Relaxed structures from a DFT study of a Ga vacancy near the interface of Al2O3 on As-terminated In0.5Ga0.5As(001)

They can include metastable forms and reference structures, such as a clean host or a free molecule. Learned potentials proposed many of the starting structures, and made any amorphous part.

A periodic cell (Al116As112Ga47H8In48O162, net moment 1 μB), relaxed in HSE06:
493
Lattice="11.849 11.7451 0 -11.849 11.7451 0 -0.5169 -0.4714 31.2563" pbc="T T T"
As 4.135 4.49 0.046
As 0.907 12.428 0.237
As 7.97 13.783 0.221
As 4.19 16.418 0.171
As -1.108 16.547 0.228
As -3.681 19.634 0.162
As -3.72 7.699 0.294
As -10.859 12.412 0.279
As 0.736 18.24 0.268
As -1.238 4.738 0.377
H 5.259 5.468 0.373
As -4.227 13.696 0.402
H 5.289 17.447 0.393
As 0.632 6.398 0.474
As 3.457 9.332 0.618
As 9.718 9.754 0.616
As -8.362 9.404 0.674
As -2.272 9.675 0.701
In -6.056 8.668 1.533
In 5.795 8.704 1.498
In -0.043 14.495 1.521
In -0.04 2.689 1.555
Ga 2.66 11.444 1.609
In 5.744 14.64 1.64
Ga -2.758 17.77 1.579
Ga -9.052 11.57 1.722
Ga 8.566 11.728 1.742
Ga 2.643 5.505 1.754
Ga -3.462 11.69 1.825
Ga 2.615 17.45 1.793
In -0.033 20.288 1.778
Ga -2.845 5.86 1.861
In -0.164 8.511 1.861
In -4.516 15.733 2.309
As -7.549 13.229 2.89
As 4.19 7.059 3.009
As 4.141 13.007 2.987
As -4.469 4.34 3.112
As 10.097 13.086 3.126
As 4.168 18.883 3.141
As 7.269 10.114 3.156
As -1.723 13.008 3.154
As 1.447 15.821 3.224
As 1.439 4.018 3.281
As 1.417 10.022 3.258
As -4.652 10.076 3.273
As 1.422 21.835 3.268
As -1.69 18.976 3.376
As -1.705 7.209 3.515
In -6.341 11.635 4.526
In -6.201 17.196 4.454
Ga 2.838 8.496 4.606
In 11.575 11.506 4.643
In 5.672 11.588 4.604
Ga -8.979 14.264 4.599
As -3.191 14.392 4.609
Ga 2.867 14.416 4.639
Ga 8.691 14.51 4.589
In -0.113 5.544 4.729
Ga 8.648 8.636 4.69
In -0.199 11.462 4.695
In -0.156 17.311 4.65
In 5.693 17.405 4.65
Ga 2.78 20.315 4.655
Ga -3.211 8.655 4.776
As -4.596 18.744 5.962
As 1.481 7.07 6.129
As 4.153 10.036 6.074
As -7.73 10.08 6.136
As -10.457 12.931 6.109
As -4.511 12.904 6.099
As 1.473 12.933 6.088
As 7.315 13.021 6.067
As -7.695 15.813 6.099
As -1.794 15.818 6.118
As 4.172 15.886 6.143
As 1.407 18.819 6.129
As -1.813 4.166 6.152
As -4.578 7.129 6.158
As -1.782 10.062 6.208
As 10.009 10.068 6.161
In 5.744 8.53 7.52
Ga -3.237 17.385 7.543
In -0.178 2.681 7.57
Ga 2.822 5.594 7.574
Ga -3.173 5.669 7.602
In -0.142 8.537 7.596
In -6.139 8.624 7.617
Ga -9.116 11.495 7.614
Ga 2.806 11.471 7.602
Ga 8.659 11.555 7.583
In -6.08 14.445 7.604
In -0.116 14.37 7.586
In 5.763 14.441 7.622
Ga 2.776 17.368 7.58
In -0.201 20.315 7.578
Ga -3.111 11.52 7.655
As 1.41 4.17 9.04
As 4.152 7.091 9.029
As 7.309 10.038 9.016
As 10.05 12.991 9.046
As 1.401 15.922 9.049
As -1.826 18.834 9.02
As 4.118 18.852 9.045
As -4.53 4.207 9.087
As -1.792 7.125 9.075
As 1.423 10.032 9.078
As -4.525 10.081 9.087
As -7.696 12.964 9.065
As -1.757 12.997 9.08
As 4.156 12.963 9.078
As -4.527 15.933 9.081
As 1.381 21.772 9.086
In -0.214 5.614 10.523
Ga 2.788 8.534 10.528
In -0.168 11.515 10.547
Ga -9.064 14.469 10.514
Ga -3.121 14.483 10.527
Ga 2.78 14.459 10.524
Ga 8.713 14.477 10.511
In -0.241 17.363 10.512
Ga 2.753 20.283 10.536
Ga -3.172 20.35 10.521
In -0.209 23.275 10.528
Ga -3.148 8.622 10.559
In -6.101 11.534 10.586
In 5.761 11.497 10.555
In -6.151 17.399 10.557
In 5.689 17.408 10.55
As -1.776 4.134 12.03
As 4.124 4.171 12.045
As -4.56 7.148 11.992
As 1.368 7.085 11.985
As -7.681 9.984 11.978
As 4.182 9.982 11.982
As -1.771 10.095 12.037
As 10.057 10.079 12.011
As -10.474 13.048 11.968
As 1.383 13.048 11.992
As 7.349 13.05 11.99
As -4.491 13.068 12.008
As -1.772 15.886 12.043
As 4.118 15.916 12.039
As 1.344 18.822 11.986
As -4.555 18.886 11.994
Ga -9.064 11.527 13.302
Ga 2.799 11.524 13.314
Ga -3.2 5.638 13.392
Ga -3.198 17.384 13.407
Ga 2.673 5.602 13.488
In -0.18 8.583 13.485
Ga 8.75 11.649 13.47
Ga -3.092 11.658 13.486
In -6.057 14.516 13.541
In 5.786 14.503 13.527
Ga 2.663 17.337 13.484
In -0.202 20.328 13.475
In -0.168 2.721 13.584
In -6.106 8.578 13.575
In 5.75 8.574 13.579
In -0.17 14.465 13.599
As -1.885 7.086 14.846
As -10.448 10.182 14.793
As 1.412 10.186 14.811
As -7.713 12.941 14.789
As 4.135 12.944 14.804
As 4.006 7.071 14.927
As -4.46 10.208 14.884
As 7.395 10.204 14.884
As -1.884 18.828 14.859
As 4.002 18.805 14.917
As -4.558 4.351 15.034
As -1.725 1.278 15.127
As 1.375 4.181 15.134
As -1.727 13.026 15.146
As 1.374 15.923 15.145
As -4.548 16.097 15.051
Ga -3.08 8.717 16.294
Ga 8.773 8.717 16.302
Ga -9.013 8.809 16.252
Ga 2.84 8.813 16.276
In -6.234 11.492 16.372
In 5.627 11.494 16.369
Ga -9.068 14.217 16.421
Ga 2.767 14.208 16.439
Ga -3.157 2.884 16.451
In -0.337 5.742 16.466
Ga -3.158 14.622 16.478
In -0.336 17.482 16.481
In 5.511 5.676 16.565
In -11.939 11.458 16.599
In -0.093 11.459 16.612
In 5.51 17.42 16.567
As -5.291 7.939 17.513
As 0.723 7.939 17.485
As 6.566 7.933 17.508
As 0.729 19.683 17.481
H 8.42 12.044 17.744
As -7.2 9.544 17.84
H -3.43 12.027 17.761
As -9.733 12.263 17.778
As 2.103 12.262 17.808
As -4.54 13.062 17.785
As 7.31 13.078 17.765
As -7.284 15.23 17.758
As 4.537 15.236 17.782
As -1.228 9.416 17.9
As 4.672 9.55 17.854
As -1.218 21.163 17.901
As -1.878 4.504 18.253
As -1.867 16.234 18.27
H 1.033 7.633 18.935
H 1.052 19.388 18.932
Al 3.019 3.96 19.443
Al 2.992 15.726 19.466
O 1.418 4.674 19.749
O 9.619 11.52 19.728
O -2.232 11.522 19.768
O 1.395 16.436 19.795
O -4.964 17.649 19.839
Al -0.158 3.762 19.858
O -4.98 5.935 19.855
Al -4.951 7.874 19.92
Al 6.925 7.85 19.904
Al -0.175 15.514 19.914
O 0.007 1.974 19.954
Al -3.221 5.746 19.984
O -0.011 13.73 19.99
Al -3.212 17.456 19.994
Al -10.27 12.803 20.067
Al 1.549 12.804 20.096
O -4.916 9.65 20.195
O 6.951 9.629 20.168
Al -4.376 13.494 20.211
Al 7.47 13.497 20.192
O -7.3 12.105 20.328
O 4.547 12.119 20.299
O -3.088 7.523 20.415
O -3.067 19.237 20.395
Al -1.439 1.069 20.488
O -2.712 2.348 20.518
Al -3.51 10.692 20.532
Al 8.348 10.681 20.497
Al -1.446 12.815 20.538
O 3.83 5.181 20.555
Al 5.644 10.841 20.617
O -2.72 14.097 20.557
O -9.087 14.242 20.62
O 2.74 14.251 20.649
O 3.814 16.938 20.575
Al -6.196 10.854 20.701
Al 4.504 13.735 20.731
O -5.738 14.543 20.728
O 6.11 14.553 20.701
Al -7.341 13.72 20.768
Al -6.387 5.786 20.9
Al 5.482 5.761 20.886
O 7.145 11.918 20.947
Al 2.14 5.86 21.035
O -4.702 11.93 21.002
O 5.463 7.529 21.087
O -6.415 7.551 21.114
Al 2.122 17.605 21.087
O -10.695 11.636 21.28
O 1.09 11.643 21.305
O 2.639 7.543 21.397
O 2.622 19.28 21.458
O -0.693 3.879 21.585
O -3.095 4.989 21.61
O 0.4 6.405 21.581
O -0.695 15.624 21.646
O -3.11 16.709 21.625
Al -2.032 8.283 21.686
O 0.387 18.137 21.676
Al -1.997 20.001 21.652
O -0.33 8.902 21.86
O -2.733 9.913 21.914
O 9.15 9.889 21.858
O -0.297 20.647 21.856
Al -2.508 3.345 22.006
Al 4.15 8.336 21.999
O 4.731 10.057 21.995
Al -7.724 8.352 22.052
O -7.099 10.066 22.076
Al -2.515 15.078 22.06
O -1.327 0.754 22.265
O -1.368 12.526 22.319
O -5.607 5.146 22.41
Al 1.08 7.874 22.37
Al -11.187 10.415 22.364
Al 0.606 10.42 22.398
O -5.61 16.886 22.417
Al 1.069 19.608 22.448
O 1.998 4.786 22.495
O -7.433 14.419 22.5
O 4.421 14.42 22.478
Al -5.665 15.083 22.478
Al 6.18 15.088 22.452
O 2.009 16.528 22.538
Al 0.196 5.009 22.616
O 7.8 14.321 22.636
O -4.049 14.316 22.702
Al 2.726 14.955 22.744
Al 0.208 16.731 22.708
Al 2.735 3.233 22.766
Al -3.927 5.913 22.929
Al -3.926 17.651 22.938
O -2.61 7.21 23.007
O 1.906 9.419 23.032
O -2.565 18.918 22.972
O -9.91 9.417 23.053
Al 9.754 10.874 23.197
Al -0.415 1.866 23.314
O 1.257 2.457 23.302
Al -2.158 10.892 23.272
O 1.243 14.204 23.308
Al -0.433 13.626 23.358
Al -7.048 11.004 23.646
Al 4.783 11.003 23.556
O -1.739 3.006 23.659
O 4.109 7.738 23.704
O 5.898 12.51 23.734
O -1.74 14.782 23.721
O -7.768 7.755 23.758
O -5.956 12.518 23.814
O -0.426 22.494 23.815
O -0.48 10.744 23.856
O 8.476 11.785 23.977
Al 7.481 13.245 23.999
O 1.244 7.3 24.058
O -3.377 11.838 24.109
O 3.541 12.281 24.108
Al -4.398 13.29 24.11
O 7.102 7.089 24.227
O -8.304 12.289 24.162
O 1.18 19.107 24.173
O -0.42 5.195 24.295
O -4.793 7.049 24.253
O 6.121 10.024 24.33
O -5.734 14.914 24.329
O 6.12 14.917 24.304
O -3.532 4.87 24.383
O -5.718 10.046 24.447
Al 4.651 13.7 24.433
O -3.538 16.63 24.422
O -0.388 16.939 24.4
Al 2.574 8.577 24.546
O -2.85 9.485 24.548
O 9.059 9.46 24.492
Al -7.206 13.714 24.493
O 3.237 3.329 24.625
Al -3.101 7.763 24.637
Al -9.281 8.612 24.598
O 3.242 15.046 24.608
Al -3.017 19.483 24.597
Al -6.481 7.203 24.818
Al 5.401 7.2 24.769
O 3.759 9.987 24.825
Al -1.89 4.29 24.883
O -8.087 9.997 24.907
Al 7.707 10.46 24.895
O -0.005 1.412 24.986
Al -4.15 10.517 25.043
O 0.009 13.154 25.009
Al -1.89 16.064 24.95
Al -5.187 4.664 25.089
Al -5.172 16.374 25.137
Al 1.528 2.419 25.205
Al 1.556 14.133 25.206
O 5.121 5.501 25.276
Al 0.817 6.096 25.294
O 5.081 17.238 25.269
Al -11.954 11.476 25.39
Al -0.152 11.49 25.43
Al 0.762 17.917 25.44
Al -8.822 11.489 25.713
Al 3.021 11.456 25.661
Al 3.594 4.65 25.82
O 7.92 13.424 25.785
Al 3.558 16.373 25.804
O 2.473 5.939 25.918
O 1.346 10.774 25.943
O -4.01 13.436 25.935
O -2.176 18.77 25.905
O -2.351 7.057 25.994
Al 5.319 9.866 25.951
O -10.478 10.76 25.959
O 2.448 17.68 25.98
Al -6.532 9.878 26.062
O 0.976 3.73 26.209
O 4.974 13.7 26.247
O 1.054 15.423 26.249
O -6.51 8.113 26.344
O 5.326 8.119 26.292
O 2.213 8.467 26.3
O -9.395 13.092 26.296
O 2.489 13.052 26.285
O -6.914 13.793 26.321
O 2.216 20.19 26.348
O -1.976 3.466 26.438
O 7.126 10.257 26.536
O 10.361 11.825 26.48
O -1.528 11.868 26.54
O -2.008 15.232 26.498
Al -2.308 1.688 26.588
O -4.753 10.312 26.678
Al -2.37 13.467 26.697
Al 6.58 14.095 26.736
O 6.832 15.858 26.731
O 0.272 6.76 26.843
O -5.031 15.873 26.788
O 4.422 11.107 26.862
O -7.43 11.164 26.92
Al -5.325 14.119 26.935
O 0.277 18.452 27.136
Al -1.26 7.596 27.215
O -0.73 9.306 27.27
Al 1.121 9.584 27.331
Al -1.467 19.477 27.328
O -0.667 21.063 27.289
O 3.573 15.59 27.432
Al 1.166 21.325 27.385
O 3.431 3.913 27.468
Al 2.122 7.008 27.457
Al 3.547 13.771 27.523
Al 2.247 18.766 27.517
Al -8.385 13.843 27.562
Al 1.136 3.724 27.952
Al 5.186 7.657 28.021
Al -1.236 10.875 28.035
Al 10.689 10.902 27.999
Al 1.167 15.394 27.982
Al -6.572 7.651 28.082
O 3.822 6.579 28.22
Al 7.768 10.014 28.163
O -3.258 20.205 28.151
Al -2.133 3.708 28.307
Al -5.044 4.855 28.33
O 3.913 18.289 28.264
O -2.445 1.93 28.359
O -5.203 6.59 28.42
O 6.612 6.679 28.4
Al -4.176 10.125 28.354
O -11.328 11.167 28.403
O 0.466 11.151 28.391
O 6.929 13.758 28.397
Al -2.132 15.533 28.392
Al -5.098 16.668 28.356
O -3.511 8.56 28.505
O -2.493 13.768 28.462
O 1.827 2.174 28.624
O 1.638 5.411 28.642
O 1.759 8.481 28.64
Al 4.779 11.196 28.624
O -4.994 13.904 28.632
O 1.893 13.872 28.634
O -0.439 15.936 28.587
O -0.48 4.139 28.659
O -3.349 4.919 28.749
O 9.087 11.113 28.693
Al -7.083 11.333 28.684
O 1.804 17.019 28.665
O 1.856 20.228 28.692
O -1.514 6.818 28.81
O -7.08 9.189 28.802
O 4.699 9.185 28.776
O -2.801 11.217 28.789
O -3.396 16.736 28.769
O 4.499 13.067 28.885
O -7.425 13.161 28.907
Al 3.68 16.63 28.947
O -1.553 18.551 28.854
Al 3.6 4.971 29.002
O 6.597 11.126 28.954
Al 0.011 17.643 28.968
Al -3.407 6.909 29.1
O -5.303 11.296 29.096
Al -3.401 18.647 29.071
O -8.826 11.083 29.236
O 2.993 11.057 29.19
Al 8.012 12.533 29.177
O 5.479 15.843 29.199
O -6.455 15.969 29.181
Al -0.102 5.775 29.315
Al -3.84 12.691 29.344
Al -10.262 12.247 29.397
Al 1.569 12.209 29.354
Al -8.713 9.323 29.623
Al 3.05 9.293 29.567
Al 5.707 14.097 29.673
Al -6.367 14.244 29.861
H 9.591 9.569 30.449
H -2.403 9.451 30.525

A periodic cell (Al116As112Ga47H8In48O162, charge -1), relaxed in HSE06:
493
Lattice="11.849 11.7451 0 -11.849 11.7451 0 -0.5169 -0.4714 31.2563" pbc="T T T"
As 4.127 4.483 0.057
As 0.925 12.454 0.238
As 7.956 13.793 0.235
As 4.201 16.449 0.208
As -3.657 19.59 0.19
As -3.716 7.715 0.293
As -10.876 12.399 0.281
As -0.886 16.769 0.311
As -1.241 4.751 0.382
H 5.274 5.436 0.381
As -4.217 13.726 0.402
H 5.325 17.46 0.376
As 0.634 6.407 0.481
As 0.95 18.461 0.485
As 3.477 9.338 0.614
As 9.701 9.751 0.621
As -8.362 9.418 0.674
As -2.264 9.69 0.692
In -0.04 2.692 1.549
In -6.036 8.723 1.517
In 5.803 8.654 1.513
In 0.044 14.569 1.478
Ga 2.679 11.448 1.602
Ga -2.756 17.712 1.596
Ga -9.053 11.59 1.73
In 5.749 14.65 1.655
Ga 2.654 5.531 1.769
Ga -3.444 11.735 1.806
Ga 8.556 11.721 1.75
Ga -2.842 5.876 1.868
In -0.157 8.528 1.858
Ga 2.737 17.492 1.93
In -0.086 20.406 1.92
In -4.469 15.827 2.348
As -7.564 13.246 2.877
As 4.151 13.013 2.997
As -4.462 4.355 3.123
As 4.196 7.043 3.058
As -1.673 13.057 3.111
As 10.095 13.092 3.127
As 7.269 10.098 3.163
As 4.251 18.959 3.21
As 1.438 4.022 3.276
As 1.43 10.034 3.253
As -4.624 10.116 3.266
As 1.493 15.846 3.261
As 1.455 21.902 3.328
As -1.702 18.971 3.39
As -1.698 7.227 3.516
In -6.175 17.026 4.33
In -6.325 11.674 4.508
Ga 2.847 8.501 4.599
In 5.683 11.582 4.604
Ga -8.982 14.272 4.608
As -3.135 14.439 4.577
Ga 8.697 14.518 4.594
In -0.107 5.553 4.723
Ga 8.631 8.607 4.713
In -0.183 11.498 4.663
In 11.57 11.541 4.678
Ga 2.893 14.42 4.66
In -0.133 17.347 4.657
In 5.739 17.429 4.688
Ga 2.806 20.363 4.696
Ga -3.195 8.686 4.772
As -4.645 18.704 5.925
As 1.478 7.085 6.127
As 4.157 10.04 6.077
As 1.486 12.942 6.094
As -10.46 12.957 6.135
As -4.486 12.957 6.066
As 7.321 13.025 6.069
As -7.714 15.84 6.096
As -1.766 15.846 6.123
As 1.432 18.846 6.143
As -1.807 4.182 6.155
As -4.543 7.163 6.181
As -7.695 10.128 6.156
As -1.765 10.102 6.194
As 10.002 10.069 6.162
As 4.196 15.905 6.154
In 5.756 8.512 7.496
Ga -3.247 17.414 7.516
In -0.178 2.706 7.587
Ga 2.818 5.604 7.57
Ga -3.152 5.688 7.613
In -0.138 8.561 7.582
In -6.12 8.652 7.628
Ga -9.104 11.524 7.626
Ga 2.817 11.477 7.601
Ga -3.105 11.56 7.631
Ga 8.662 11.557 7.585
In -0.1 14.391 7.582
In -6.08 14.477 7.576
In 5.779 14.451 7.628
Ga 2.795 17.387 7.585
In -0.195 20.334 7.579
As 4.151 7.102 9.025
As 7.305 10.037 9.008
As 10.051 13 9.048
As -1.824 18.845 9.011
As 4.136 18.872 9.05
As -4.516 4.221 9.091
As 1.41 4.192 9.053
As -1.777 7.149 9.081
As 1.429 10.043 9.078
As -4.503 10.114 9.085
As -7.68 12.993 9.067
As -1.746 13.017 9.074
As 4.164 12.975 9.078
As -4.518 15.948 9.068
As 1.417 15.936 9.051
As 1.392 21.788 9.089
In -0.209 5.632 10.53
Ga 2.794 8.541 10.522
In -0.163 11.529 10.539
In 5.767 11.501 10.546
Ga -9.058 14.486 10.513
Ga -3.117 14.499 10.516
Ga 2.791 14.471 10.523
Ga 8.72 14.485 10.513
In -6.146 17.408 10.542
In -0.237 17.376 10.499
Ga 2.762 20.296 10.534
Ga -3.168 20.36 10.509
In -0.203 23.287 10.525
Ga -3.138 8.644 10.556
In -6.092 11.554 10.581
In 5.702 17.421 10.551
As -1.771 4.146 12.031
As 4.13 4.186 12.044
As 1.375 7.099 11.99
As -4.548 7.164 11.992
As -7.669 9.997 11.973
As 4.186 9.992 11.978
As -1.76 10.111 12.04
As 10.062 10.088 12.005
As -10.467 13.059 11.966
As -4.481 13.083 12.006
As 1.389 13.059 11.989
As 7.353 13.055 11.987
As -1.765 15.898 12.036
As 4.13 15.927 12.039
As 1.351 18.829 11.978
As -4.551 18.894 11.984
Ga -9.058 11.536 13.295
Ga 2.804 11.531 13.308
Ga -3.194 5.648 13.392
Ga -3.195 17.393 13.396
Ga 2.679 5.612 13.486
In -0.175 8.594 13.485
Ga -3.086 11.672 13.484
Ga 8.755 11.654 13.463
In -6.053 14.527 13.534
In 5.794 14.509 13.522
Ga 2.669 17.347 13.477
In -0.196 20.334 13.463
In -0.162 2.731 13.578
In -6.1 8.589 13.57
In 5.756 8.582 13.567
In -0.166 14.475 13.592
As -1.877 7.093 14.847
As -10.442 10.184 14.783
As 1.42 10.195 14.81
As -7.707 12.947 14.782
As 4.143 12.947 14.799
As -1.88 18.837 14.85
As 4.011 7.085 14.921
As -4.452 10.217 14.881
As 7.4 10.21 14.879
As 4.008 18.815 14.912
As -4.549 4.355 15.032
As -4.544 16.108 15.043
As -1.721 1.285 15.12
As 1.381 4.187 15.13
As -1.722 13.039 15.145
As 1.381 15.931 15.139
Ga -9.008 8.816 16.249
Ga -3.073 8.724 16.291
Ga 8.777 8.723 16.296
Ga 2.848 8.822 16.274
In -6.231 11.497 16.364
In 5.634 11.497 16.365
Ga -9.063 14.22 16.415
Ga 2.778 14.216 16.429
Ga -3.15 2.886 16.451
In -0.328 5.745 16.465
Ga -3.158 14.635 16.471
In -0.332 17.49 16.469
In 5.512 5.687 16.553
In -11.938 11.46 16.582
In -0.087 11.467 16.606
In 5.515 17.423 16.556
As -5.284 7.94 17.503
As 0.731 7.944 17.481
As 6.573 7.938 17.507
As 0.731 19.689 17.475
H 8.433 12.041 17.744
As -7.282 15.247 17.742
As -7.191 9.548 17.837
H -3.433 12.041 17.757
As -9.735 12.258 17.761
As 2.112 12.27 17.798
As -4.546 13.074 17.776
As 7.322 13.074 17.765
As 4.558 15.231 17.768
As -1.219 9.422 17.897
As 4.68 9.556 17.854
As -1.215 21.169 17.894
As -1.868 4.5 18.25
As -1.872 16.241 18.253
H 1.041 7.641 18.933
H 1.051 19.393 18.925
Al 3.016 3.951 19.432
Al 3.005 15.707 19.447
O 1.416 4.668 19.749
O -2.231 11.513 19.748
O 9.62 11.508 19.745
O -4.968 5.919 19.839
O 1.406 16.419 19.76
O -4.967 17.647 19.834
O 0.002 1.966 19.949
Al -0.157 3.752 19.861
Al 6.92 7.847 19.906
Al -4.938 7.861 19.906
Al -0.17 15.504 19.873
Al -3.212 5.732 19.981
Al -10.276 12.792 20.05
O -0.012 13.718 19.971
Al -3.215 17.458 19.989
Al 1.552 12.797 20.086
O -4.908 9.638 20.184
O 6.95 9.624 20.179
Al -4.394 13.49 20.205
Al 7.474 13.487 20.193
O -7.3 12.093 20.329
O 4.545 12.106 20.305
O -3.079 7.509 20.406
O -3.072 19.234 20.406
Al -1.436 1.058 20.502
O -2.711 2.339 20.524
O 3.825 5.173 20.55
Al -3.505 10.684 20.518
Al 8.346 10.673 20.512
Al -1.454 12.81 20.517
O -2.732 14.087 20.539
Al 5.644 10.832 20.63
O -9.09 14.218 20.561
O 2.745 14.242 20.644
O 3.824 16.926 20.555
Al -6.192 10.841 20.686
Al 4.506 13.721 20.741
O -5.76 14.531 20.727
O 6.111 14.54 20.703
Al -7.364 13.705 20.775
Al -6.374 5.77 20.884
Al 5.476 5.756 20.878
Al 2.139 5.849 21.034
O -4.7 11.919 20.987
O 7.143 11.912 20.955
Al 2.135 17.6 21.049
O -6.398 7.536 21.096
O 5.457 7.523 21.086
O -10.716 11.631 21.27
O 1.102 11.635 21.295
O 2.64 7.532 21.401
O 2.643 19.277 21.42
O -0.692 3.87 21.588
O -3.094 4.978 21.61
O 0.398 6.398 21.582
O -0.707 15.627 21.595
O -3.117 16.711 21.62
O 0.401 18.144 21.61
Al -2.024 8.273 21.676
Al -2.006 19.993 21.671
O -0.322 8.896 21.851
O -2.726 9.902 21.898
O 9.14 9.879 21.878
O -0.304 20.639 21.854
Al -2.508 3.335 22.012
Al -7.704 8.339 22.032
Al 4.149 8.326 22.009
O 4.736 10.047 22.01
Al -2.525 15.075 22.034
O -7.092 10.054 22.061
O -1.334 0.754 22.28
O -1.366 12.51 22.296
O -5.604 5.136 22.4
Al 1.083 7.867 22.37
Al -11.2 10.413 22.365
Al 0.614 10.413 22.387
O -5.62 16.881 22.408
Al 1.09 19.609 22.399
O 1.993 4.784 22.502
O -7.462 14.424 22.495
O 4.419 14.413 22.479
Al -5.683 15.079 22.474
Al 6.183 15.079 22.455
O 1.998 16.517 22.498
Al 0.19 5.005 22.62
O 7.801 14.309 22.645
Al 0.197 16.738 22.635
O -4.062 14.314 22.684
Al 2.721 14.95 22.729
Al 2.731 3.251 22.836
Al -3.926 5.908 22.927
Al -3.939 17.647 22.938
O -2.599 7.201 22.998
O -9.913 9.416 23.034
O 1.911 9.413 23.029
O -2.573 18.913 22.992
Al 9.737 10.854 23.225
Al -0.423 1.861 23.33
O 1.251 2.454 23.328
Al -2.155 10.882 23.256
Al -0.435 13.609 23.339
O 1.241 14.189 23.291
Al -7.055 10.997 23.631
Al 4.786 10.992 23.573
O -1.74 3.009 23.666
O -7.748 7.746 23.735
O 4.106 7.728 23.713
O 5.891 12.506 23.742
O -1.742 14.769 23.68
O -0.475 10.74 23.841
O -5.968 12.516 23.787
O -0.438 22.482 23.822
O 8.467 11.773 24.004
Al 7.473 13.236 24.013
O 1.24 7.299 24.06
O -3.38 11.83 24.084
O 3.538 12.273 24.11
Al -4.408 13.278 24.085
O 1.246 19.059 24.094
O -4.785 7.057 24.235
O 7.089 7.072 24.231
O -8.31 12.286 24.159
O -0.419 5.192 24.301
O -5.746 14.907 24.323
O 6.118 14.909 24.305
O -0.396 16.931 24.32
O -3.532 4.867 24.385
O -5.717 10.047 24.433
O 6.12 10.023 24.358
Al 4.64 13.697 24.434
O -3.547 16.61 24.406
O 9.045 9.444 24.518
O -2.844 9.482 24.534
Al -7.211 13.702 24.503
O 3.235 3.328 24.647
Al -3.093 7.76 24.626
Al -9.27 8.592 24.575
Al 2.571 8.574 24.553
O 3.235 15.048 24.598
Al -3.035 19.465 24.631
Al -6.473 7.194 24.808
Al 5.393 7.186 24.784
O 3.753 9.98 24.837
Al -1.89 4.29 24.894
O -8.087 9.991 24.881
Al 7.703 10.452 24.942
Al -1.888 16.059 24.902
O -0.028 1.402 25.003
Al -4.149 10.51 25.03
O -0.005 13.149 24.998
Al -5.175 4.646 25.097
Al -5.172 16.358 25.147
Al 1.506 2.401 25.233
Al 1.541 14.139 25.189
O 5.12 5.485 25.295
Al 0.811 6.104 25.299
O 5.104 17.229 25.264
Al 0.831 17.844 25.326
Al -11.977 11.464 25.403
Al -0.152 11.481 25.419
Al -8.829 11.473 25.707
Al 3.013 11.457 25.663
Al 3.591 4.643 25.848
O 7.899 13.418 25.802
Al 3.589 16.361 25.805
O 2.463 5.926 25.926
O 1.341 10.767 25.943
O -4.032 13.408 25.91
O 2.49 17.665 25.946
O -2.348 7.045 25.98
Al -6.536 9.866 26.046
Al 5.311 9.859 25.978
O -10.49 10.762 25.952
O -2.246 18.722 25.953
O 0.96 3.714 26.227
O 1.016 15.448 26.204
O -6.522 8.101 26.334
O 5.319 8.106 26.302
O 2.204 8.456 26.304
O -9.399 13.076 26.3
O 2.47 13.059 26.27
O 4.946 13.73 26.254
O -6.924 13.781 26.323
O 2.234 20.202 26.326
O -1.992 3.459 26.444
O -2.017 15.198 26.435
O -1.543 11.836 26.513
O 10.326 11.799 26.483
Al -2.326 1.676 26.607
O 7.103 10.257 26.575
O -4.753 10.296 26.662
Al -2.389 13.426 26.654
O 6.821 15.854 26.743
O 0.262 6.756 26.847
Al 6.559 14.092 26.755
O -5.015 15.844 26.794
O -7.434 11.146 26.907
O 4.412 11.122 26.861
Al -5.333 14.093 26.932
O 0.319 18.474 26.9
Al -1.275 7.584 27.222
O -0.737 9.291 27.267
Al 1.112 9.573 27.333
Al -1.241 19.305 27.254
O -0.683 21.008 27.264
O 3.507 15.6 27.445
Al 1.15 21.318 27.361
O 3.422 3.897 27.485
Al 2.114 6.996 27.471
Al 3.505 13.781 27.531
Al 2.145 18.749 27.485
Al -8.402 13.824 27.578
Al 1.127 15.412 27.945
Al 1.116 3.715 27.968
Al 5.197 7.637 28.035
Al 10.635 10.83 27.988
Al -1.252 10.858 28.022
Al -6.642 7.632 28.072
O 3.817 6.566 28.228
Al 7.711 10.019 28.227
Al -2.158 3.717 28.314
Al -5.086 4.859 28.341
O 8.478 8.483 28.3
Al -4.186 10.101 28.341
Al -2.165 15.504 28.275
O 3.833 18.28 28.262
O -2.476 1.942 28.371
O -5.256 6.593 28.431
O 6.602 6.633 28.407
O -11.384 11.142 28.389
O 0.445 11.147 28.383
O -2.528 13.748 28.408
O 6.899 13.767 28.416
Al -5.091 16.636 28.373
O -3.504 8.539 28.474
O 1.801 2.155 28.624
O 1.623 5.402 28.649
O 1.752 8.475 28.644
Al 4.754 11.214 28.628
O -5.016 13.866 28.625
O 1.855 13.875 28.604
O -0.488 15.846 28.593
O -0.501 4.134 28.668
O 9.052 11.126 28.7
Al -7.111 11.293 28.68
O 1.692 17.006 28.723
O 1.802 20.216 28.668
O -3.383 4.929 28.751
O -1.528 6.802 28.813
O -7.13 9.175 28.794
O 4.696 9.181 28.76
O -2.815 11.2 28.776
O -3.377 16.704 28.771
O -1.476 18.504 28.843
O -7.444 13.127 28.914
O 4.461 13.081 28.891
Al 3.605 4.957 29.018
O 6.555 11.162 28.986
Al 3.603 16.639 28.971
Al -3.428 6.9 29.103
O -5.323 11.255 29.089
Al -3.377 18.646 29.074
O -8.875 11.059 29.198
O 2.971 11.052 29.17
Al 7.992 12.547 29.193
O 5.431 15.843 29.196
O -6.455 15.933 29.184
Al -0.115 5.767 29.329
Al 1.548 12.211 29.34
Al -3.86 12.667 29.342
Al -10.31 12.22 29.381
Al -0.117 17.414 29.418
Al -8.771 9.302 29.606
Al 3.05 9.288 29.563
Al 5.673 14.104 29.687
Al -6.38 14.209 29.869
H -2.382 9.444 30.515
H -2.217 21.294 30.469
